{"formula": "(101̄0)-oriented AlN whose outermost Al atoms each carry one NH₂ and whose outermost N atoms each carry one H", "case": "Cl atom (bonded to B; accepting an H bond from N; one of 2 alike) of intact adsorbed BCl3, surface coverage 1.08 nm⁻²", "xc": "PBEsol ΔSCF on r2SCAN+rVV10 geometries", "remark": "not checked against measurements", "core-level Cl 2p3/2 binding-energy shift (relative to Cl bonded to B in gaseous BCl3) [eV]": -3.48}
{"formula": "a-HfO₂ (6.7 OH/nm²)", "case": "Cl atom (in Cl4Ta; bonded to Ta, and to Hf of the surface) of the adsorbed product of the step O-H* + TaCl5 → O-TaCl4* + HCl, surface coverage 0.84 nm⁻²", "xc": "HSE06 ΔSCF on r2SCAN+rVV10 geometries", "remark": "not checked against measurements; one small patch, and a learned potential made the glass; the product may have lower forms", "core-level Cl 2p3/2 binding-energy shift (relative to Cl bonded to Ta in gaseous TaCl5, a mean over 5 such atoms) [eV]": -2.60}